DFT results

PBEsol gives MgZrPt in P-62m, no. 189 a compression modulus of 130 GPa.

PBEsol gives MgHgGe2P4 in I-4 a compression modulus of 72 GPa.

HSE06+D3(BJ) predicts that TaNbSe in P4mm has a compression modulus of 121 GPa.

r²SCAN gives YIn<sub>3</sub>N<sub>4</sub> in Pm-3m, no. 221 (lattice parameters set to ScIn<sub>3</sub>N<sub>4</sub> values) a compression modulus of 233 GPa.

PBEsol predicts that NbTaGe in I4/mmm, no. 139 has a compression modulus of 188 GPa.

PET-OMat-S (machine-learned potential) predicts that Sc4BiSe3 in Pmmm has a compression modulus of 72 GPa.

SOGGA gives Sr₂CaPBi in P4/mmm a compression modulus of 36 GPa.

SevenNet-l3i5 (machine-learned potential) predicts that V<sub>5</sub>ReFe<sub>4</sub> in P4/mmm, no. 123 has a compression modulus of 200 GPa.

MACE-MPA-0 (machine-learned potential) predicts that LaYTi<sub>2</sub>O<sub>6</sub> in P4/mmm, no. 123 has a compression modulus of 210 GPa.

PBEsol gives VRuCoNi in Pmmm, no. 47 a compression modulus of 265 GPa.

PBEsol gives CrFrTe₂ in R3̄m a compression modulus of 36 GPa.

PET-OMAD-S (machine-learned potential) gives Sc<sub>4</sub>IrAg<sub>2</sub>Zn in R-3m, no. 166 a compression modulus of 101 GPa.

r²SCAN predicts that RbKSnCl<sub>6</sub> in I-4, no. 82 has a compression modulus of 14 GPa.

PET-OMat-S (machine-learned potential) predicts that ScMnSi in Pnma, no. 62 has a compression modulus of 111 GPa.

SevenNet-l3i5 (machine-learned potential) gives Ba<sub>2</sub>GaTaO<sub>6</sub> in Fm-3m, no. 225 a compression modulus of 148 GPa.

EAM (force field) predicts that ZrTa<sub>7</sub> in P4/mmm, no. 123 has a compression modulus of 184 GPa.

PET-OMat-S (machine-learned potential) predicts that LuIrAl in P-62m has a compression modulus of 125 GPa.

MACE-MPA-0 (machine-learned potential) predicts that NbAs<sub>2</sub> in C2/m, no. 12 (initialized in the C2 phase) has a compression modulus of 141 GPa.

HSE06+D3(BJ) gives C<sub>16</sub>H<sub>22</sub>Br<sub>6</sub>F<sub>2</sub>As<sub>2</sub>Sn in P-1, no. 2 a compression modulus of 9 GPa.

MACE-MPA-0 (machine-learned potential) gives V<sub>4</sub>Re<sub>3</sub> in R-3m, no. 166 a compression modulus of 334 GPa.

r²SCAN predicts that Mg<sub>2</sub>La<sub>2</sub>Sb<sub>2</sub>P in I4/mmm, no. 139 has a compression modulus of 56 GPa.

PBEsol predicts that Ni<sub>4</sub>TiSi<sub>3</sub> in Cmm2, no. 35 has a compression modulus of 186 GPa.

SG4 gives MoCu<sub>2</sub> in I4/mmm, no. 139 a compression modulus of 203 GPa.

rigid-ion Morse (force field) gives ordered Sr<sub>0.75</sub>Ca<sub>0.25</sub>O in Pm-3m, no. 221 a compression modulus of 83 GPa.

PBEsol predicts that HfCo5 in Cmmm has a compression modulus of 210 GPa.

PET-MAD-S 1.6 (machine-learned potential) predicts that Cd<sub>5</sub>HgS<sub>3</sub>Te<sub>3</sub> in Cm, no. 8 has a compression modulus of 46 GPa.

MACE-MPA-0 (machine-learned potential) predicts that Mn<sub>4</sub>FePtNi<sub>4</sub> in P4mm, no. 99 has a compression modulus of 138 GPa.

MACE-MPA-0+D3(BJ) (machine-learned potential) gives As<sub>4</sub>SO<sub>7</sub> in P-1, no. 2 a compression modulus of 15 GPa.

PET-OMat-S (machine-learned potential) predicts that Pd9InSn2 in P4/mmm has a compression modulus of 143 GPa.

PET-MAD-S 1.6 (machine-learned potential) predicts that IrHgS<sub>4</sub> in P2/m, no. 10 has a compression modulus of 57 GPa.

PET-OMat-S (machine-learned potential) predicts that MnCo<sub>2</sub>In in Fm-3m, no. 225 (lattice parameters set to MnCo<sub>2</sub>Al values) has a compression modulus of 352 GPa.

rev-vdW-DF2 gives Sb<sub>2</sub>S<sub>2</sub>Se in R-3m, no. 166 a compression modulus of 37 GPa.